Within DFT (r2SCAN), Cs2CdO2 (space group I4/mmm) is found to have a lowest q = 0 optical phonon frequency ν_opt (minus sign if imaginary) of 49.11 1/cm, a Tr(κ_L)/3 at room temperature of 1.251 W m-1 K-1, a κ_lat ⊥ c at room temperature of 1.028 W m-1 K-1, a lattice contribution to the c-axis thermal conductivity at room temperature of 1.698 W m-1 K-1 and an average κ_L at room temperature (isotopically pure) of 1.253 W m-1 K-1.